Simulation summary

When an ordered monolayer of the amine C6H7N (R-NH2 → RNH2*, R = phenyl) on (111) face of bare rhodium is calculated with r2SCAN+rVV10 on rev-vdW-DF2 geometries (remark: not checked against measurements; a small difference, which magnifies errors), the reaction energy per additional molecule as coverage goes from 3.22 to 4.02 nm⁻² (negative if favourable) is -0.8 eV.
When an ordered monolayer of the sulfonic acid C4H10O3S (R-SO3H → RSO3* + H*, R = butyl, H* on a surface anion) on Al$_{2}$O$_{3}$(1$\bar{1}$02) (α phase, clean surface) is calculated with r2SCAN+rVV10 on rev-vdW-DF2 geometries (remark: not checked against measurements; a small difference, which magnifies errors), the reaction energy per additional molecule as coverage goes from 2.74 to 4.11 nm⁻² (negative if favourable) is -4.1 eV.
We ran BEEF-vdW on rev-vdW-DF2 geometries on an ordered monolayer of the sulfonic acid C6H6O3S (R-SO3H → RSO3* + H*, R = phenyl, H* on a surface anion) on bare tetragonal SrTiO3(001), TiO2-ended (remark: not checked against measurements; a small difference, which magnifies errors) and found that its reaction energy per additional molecule as coverage goes from 2.20 to 3.30 nm⁻² (negative if favourable) is -2.9 eV and its reaction energy per additional molecule as coverage goes from 3.30 to 4.95 nm⁻² (negative if favourable) is 0.6 eV.
We ran rev-vdW-DF2 on an ordered monolayer of the carboxylic acid C12H24O3 (R-COOH → RCOO* + H*, R = 11-hydroxyundecyl, H* on a surface anion) on pristine anatase TiO$_{2}$(101) (remark: not checked against measurements; a small difference, which magnifies errors) and found that its reaction energy per additional molecule as coverage goes from 2.58 to 3.45 nm⁻² (negative if favourable) is -2.0 eV and its reaction energy per additional molecule as coverage goes from 3.45 to 5.17 nm⁻² (negative if favourable) is -2.3 eV.
When an ordered monolayer of the phosphonic acid C10H6F17O3P (R-PO(OH)2 → RPO3* + H2, R = 1H,1H,2H,2H-perfluorodecyl) on adsorbate-free NiAl(110) is calculated with r2SCAN+rVV10 on rev-vdW-DF2 geometries (remark: not checked against measurements; a small difference, which magnifies errors), the reaction energy per additional molecule as coverage goes from 2.47 to 2.89 nm⁻² (negative if favourable) is -3.2 eV and the reaction energy per additional molecule as coverage goes from 2.89 to 3.46 nm⁻² (negative if favourable) is -3.1 eV.
We ran r2SCAN+rVV10 on rev-vdW-DF2 geometries on an ordered monolayer of the alcohol C8H18O (R-OH → RO* + H*, R = octyl, H* on a surface anion) on uncoated rutile-phase SnO$_{2}$(110) (remark: not checked against measurements; sensitive to the slab's thickness; a small difference, which magnifies errors; at one density or more, protons moved, so the layer isn't quite the equation's product) and found that its reaction energy per additional molecule as coverage goes from 3.11 to 4.66 nm⁻² (negative if favourable) is -1.3 eV.
When an ordered monolayer of the thiol C6H5F9S (R-SH → RS* + ½ H2, R = 1H,1H,2H,2H-perfluorohexyl) on bare Al(111) is calculated with optB88-vdW on rev-vdW-DF2 geometries (remark: not checked against measurements; a thicker slab binds a little more weakly; a small difference, which magnifies errors), the reaction energy per additional molecule as coverage goes from 2.42 to 2.90 nm⁻² (negative if favourable) is -2.5 eV and the reaction energy per additional molecule as coverage goes from 2.90 to 3.63 nm⁻² (negative if favourable) is -2.3 eV.
When an ordered monolayer of the phosphonic acid C8H19O3P (R-PO(OH)2 → RPO3H* + ½ H2, R = octyl) on adsorbate-free TiC(100) is calculated with rev-vdW-DF2 (remark: not checked against measurements; a small difference, which magnifies errors), the reaction energy per additional molecule as coverage goes from 3.06 to 3.57 nm⁻² (negative if favourable) is -3.4 eV and the reaction energy per additional molecule as coverage goes from 3.57 to 4.29 nm⁻² (negative if favourable) is -2.1 eV.
We ran optB88-vdW on rev-vdW-DF2 geometries on an ordered monolayer of the phosphonic acid C18H39O3P (R-PO(OH)2 → RPO3* + H2, R = octadecyl) on (0001) face of bare ruthenium (remark: not checked against measurements; a small difference, which magnifies errors) and found that its reaction energy per additional molecule as coverage goes from 3.17 to 3.97 nm⁻² (negative if favourable) is -4.7 eV and its reaction energy per additional molecule as coverage goes from 3.97 to 4.54 nm⁻² (negative if favourable) is -4.3 eV.
We ran optB88-vdW on rev-vdW-DF2 geometries on an ordered monolayer of the amine C10H6F17N (R-NH2 → RNH2*, R = 1H,1H,2H,2H-perfluorodecyl) on (0001) face of bare rhenium (remark: not checked against measurements; a small difference, which magnifies errors) and found that its reaction energy per additional molecule as coverage goes from 2.54 to 3.05 nm⁻² (negative if favourable) is -1.6 eV and its reaction energy per additional molecule as coverage goes from 3.05 to 3.81 nm⁻² (negative if favourable) is -2.2 eV.
We ran r2SCAN+rVV10 on rev-vdW-DF2 geometries on an ordered monolayer of the aminosilane C12H29NSi (O-H* + R-SiMe2(NMe2) → O-SiMe2R* + HNMe2, R = octyl) on Si(111), with one OH on each top Si atom (remark: not checked against measurements; a small difference, which magnifies errors) and found that its reaction energy per additional molecule as coverage goes from 2.23 to 2.61 nm⁻² (negative if favourable) is -1.4 eV.
When an ordered monolayer of the phosphonic acid C11H23O3P (R-PO(OH)2 → RPO3H* + ½ H2, R = undec-10-enyl) on (111) face of bare gold is calculated with BEEF-vdW on rev-vdW-DF2 geometries (remark: not checked against measurements; without the herringbone reconstruction; a small difference, which magnifies errors), the reaction energy per additional molecule as coverage goes from 3.43 to 3.92 nm⁻² (negative if favourable) is 0.1 eV and the reaction energy per additional molecule as coverage goes from 3.92 to 4.58 nm⁻² (negative if favourable) is -0.8 eV.
We ran optB88-vdW on rev-vdW-DF2 geometries on an ordered monolayer of the sulfonic acid C12H26O3S (R-SO3H → RSO3* + H*, R = dodecyl, H* on a surface anion) on adsorbate-free AlN(10$\bar{1}$0) (remark: not checked against measurements; a small difference, which magnifies errors) and found that its reaction energy per additional molecule as coverage goes from 2.59 to 3.24 nm⁻² (negative if favourable) is -6.8 eV and its reaction energy per additional molecule as coverage goes from 3.24 to 4.32 nm⁻² (negative if favourable) is -4.1 eV.
We ran r2SCAN+rVV10 on rev-vdW-DF2 geometries on an ordered monolayer of the carboxylic acid C19H38O2 (R-COOH → RCOO* + ½ H2, R = octadecyl) on bare WC(0001), ending in W (remark: not checked against measurements; a small difference, which magnifies errors; at one density or more, a carboxylate has bent over, and binds through its carbon too) and found that its reaction energy per additional molecule as coverage goes from 3.90 to 4.55 nm⁻² (negative if favourable) is -4.2 eV and its reaction energy per additional molecule as coverage goes from 4.55 to 5.47 nm⁻² (negative if favourable) is -3.9 eV.
We ran BEEF-vdW on rev-vdW-DF2 geometries on an ordered monolayer of the carboxylic acid C11H5F17O2 (R-COOH → RCOO* + ½ H2, R = 1H,1H,2H,2H-perfluorodecyl) on bare Pt(111) (remark: not checked against measurements; a small difference, which magnifies errors) and found that its reaction energy per additional molecule as coverage goes from 2.50 to 3.00 nm⁻² (negative if favourable) is -0.7 eV and its reaction energy per additional molecule as coverage goes from 3.00 to 3.75 nm⁻² (negative if favourable) is -0.3 eV.
We ran r2SCAN+rVV10 on rev-vdW-DF2 geometries on an ordered monolayer of the alcohol C12H26O (R-OH → RO* + ½ H2, R = dodecyl) on adsorbate-free TiN(100) (remark: not checked against measurements; a small difference, which magnifies errors) and found that its reaction energy per additional molecule as coverage goes from 3.20 to 3.74 nm⁻² (negative if favourable) is -2.3 eV and its reaction energy per additional molecule as coverage goes from 3.74 to 4.48 nm⁻² (negative if favourable) is -2.3 eV.
When an ordered monolayer of the carboxylic acid C9H18O2 (R-COOH → RCOO* + ½ H2, R = octyl) on (110) face of bare niobium is calculated with rev-vdW-DF2 (remark: not checked against measurements; a small difference, which magnifies errors; at one density or more, a carboxylate has bent over, and binds through its carbon too), the reaction energy per additional molecule as coverage goes from 3.72 to 4.34 nm⁻² (negative if favourable) is -3.2 eV and the reaction energy per additional molecule as coverage goes from 4.34 to 5.21 nm⁻² (negative if favourable) is -2.7 eV.
When an ordered monolayer of the carboxylic acid C12H22O2 (R-COOH → RCOO* + ½ H2, R = undec-10-enyl) on (111) face of bare iridium is calculated with optB88-vdW on rev-vdW-DF2 geometries (remark: not checked against measurements; a thicker slab probably binds a little more strongly; a small difference, which magnifies errors), the reaction energy per additional molecule as coverage goes from 3.93 to 4.49 nm⁻² (negative if favourable) is -2.3 eV and the reaction energy per additional molecule as coverage goes from 4.49 to 5.24 nm⁻² (negative if favourable) is -1.7 eV.
When an ordered monolayer of the silanetriol C6H3F5O3Si (O-H* + R-Si(OH)3 → O-Si(OH)2R* + H2O, R = pentafluorophenyl) on 4H-SiC(0001), with one OH on each top Si atom is calculated with rev-vdW-DF2 (remark: not checked against measurements; on the hexagonally stacked one of this polytype's two terraces; the silanes aren't cross-linked; a small difference, which magnifies errors), the reaction energy per additional molecule as coverage goes from 3.05 to 3.49 nm⁻² (negative if favourable) is 2.4 eV and the reaction energy per additional molecule as coverage goes from 3.49 to 4.07 nm⁻² (negative if favourable) is 2.4 eV.
When an ordered monolayer of the phosphonic acid C18H39O3P (R-PO(OH)2 → RPO3H* + ½ H2, R = octadecyl) on (111) face of bare nickel is calculated with rev-vdW-DF2 (remark: not checked against measurements; a small difference, which magnifies errors), the reaction energy per additional molecule as coverage goes from 3.21 to 3.85 nm⁻² (negative if favourable) is -2.4 eV and the reaction energy per additional molecule as coverage goes from 3.85 to 4.81 nm⁻² (negative if favourable) is -3.0 eV.
When an ordered monolayer of the amine C6H7N (R-NH2 → RNH2*, R = phenyl) on bare CoSi2(111), ending in a Si-Co-Si trilayer is calculated with BEEF-vdW on rev-vdW-DF2 geometries (remark: not checked against measurements; a small difference, which magnifies errors; at one density or more, not every molecule is bonded to the surface), the reaction energy per additional molecule as coverage goes from 3.28 to 4.10 nm⁻² (negative if favourable) is 0.0 eV.
When an ordered monolayer of the carboxylic acid C13H26O2 (R-COOH → RCOO* + H*, R = dodecyl, H* on a surface anion) on adsorbate-free RuO$_{2}$(110) is calculated with BEEF-vdW on rev-vdW-DF2 geometries (remark: not checked against measurements; r2SCAN+rVV10's magnetism here may be an artefact; a small difference, which magnifies errors; at one density or more, without spin, though the layer may be magnetic), the reaction energy per additional molecule as coverage goes from 2.55 to 3.40 nm⁻² (negative if favourable) is -1.6 eV.
When an ordered monolayer of the amine C18H39N (R-NH2 → RNH2*, R = octadecyl) on uncoated rutile-phase GeO$_{2}$(110) is calculated with optB88-vdW on rev-vdW-DF2 geometries (remark: not checked against measurements; sensitive to the slab's thickness; a small difference, which magnifies errors; at one density or more, not every molecule is bonded to the surface), the reaction energy per additional molecule as coverage goes from 3.74 to 4.20 nm⁻² (negative if favourable) is -2.4 eV.
When an ordered monolayer of the thiol C11H25NS (R-SH → RS* + ½ H2, R = 11-aminoundecyl) on (111) face of bare silver is calculated with BEEF-vdW on rev-vdW-DF2 geometries (remark: not checked against measurements; without the metal adatoms that real thiolates bind; a small difference, which magnifies errors), the reaction energy per additional molecule as coverage goes from 3.97 to 4.63 nm⁻² (negative if favourable) is -1.3 eV and the reaction energy per additional molecule as coverage goes from 4.63 to 5.56 nm⁻² (negative if favourable) is -0.8 eV.